{"compound": "InAl2P2As", "space_group": "Imm2", "method": "PBEsol", "remark": "without LO-TO splitting", "highest optical phonon frequency at Γ [cm^-1]": 430}
{"compound": "ScInAlN₃", "space_group": "P3m1", "method": "SevenNet-0+D3(BJ) (machine-learned potential)", "remark": "without LO-TO splitting", "highest optical phonon frequency at Γ [cm^-1]": 634}